Task: estimate the MS-B86bl result for Bi₂S₂Se (Immm).
Answer: ΔEf -0.22 eV per atom

Task: estimate the HSE06 result for Cd₄STe₃ (P3m1).
Answer: ΔEf -0.59 eV per atom